Simulation summary

formula & case & method & remark & result \\
\hline
cleavage of the Si–O bond by aqueous HF$_{2}$⁻ in the Si(OSiH$_{3}$)F$_{2}$-OSiH$_{3}$ cluster model of SiO$_{2}$ & 3 extra explicit H2O, [etchant] = 1 M, associative alternative to the lowest pathway found & r2SCAN-D4/SMD//B3LYP-D4 & this method missed its lab check & Gibbs free energy barrier at 25 °C (largest rise from the reactants or any preceding minimum) 23.2 kJ mol⁻¹ \\
F⁻ attack on a Si(GeH$_{3}$)F$_{2}$-GeH$_{3}$ cluster representing SiGe with Si–Ge bond rupture in aqueous medium & 3 extra explicit H2O, [etchant] = 1 M, associative alternative to the lowest pathway found & ωB97M-V/SMD//B3LYP-D4 & this method missed its lab check; rough, as a constrained structure stands in for a saddle; ωB97M-V's barriers for Ge and SiGe are far above those from measured etch rates & Gibbs free energy barrier at 25 °C (largest rise from the reactants or any preceding minimum) 40.1 kJ mol⁻¹ \\
SiH(OH)$_{2}$–OSiH$_{3}$ + OH⁻ reaction in water (Si–O cleavage, cluster model of HSQ) & 3 additional explicit water molecules, 1 M etchant, associative mechanism & DLPNO-CCSD(T)/CBS//B3LYP-D4 plus ωB97M-V/SMD solvation & this method missed its lab check & Gibbs free energy barrier at 25 °C (largest rise from the reactants or any preceding minimum) 54.0 kJ mol⁻¹; log10 k (Eyring, per bond, k in s⁻¹, 25 °C, 1 M etchant) 3.3 \\
aqueous cleavage of the Si-N bond of SiF2-NH in the ring SiF2NH(SiH2NH)2 (a cluster model of silicon nitride) by water & extra explicit H2O: 3, medium: pure water, mechanism: associative & r2SCAN-D4/SMD//B3LYP-D4 & this method missed its lab check; ωB97M-V's Si-N barriers are far below those from measured etch rates & Gibbs free energy barrier at 25 °C (largest rise from the reactants or any preceding minimum) 52.5 kJ mol⁻¹; log10 of the reaction rate per bond in 1/s from the Eyring equation for pure water at 25 °C 3.6 \\